Simulation summary

formula, symmetry, system, method, computed VBM–CBM gap [eV]
CHf2N3Ti2, Imm2, same cell size and shape as Ti2Nb2CN3, HSE, 0.00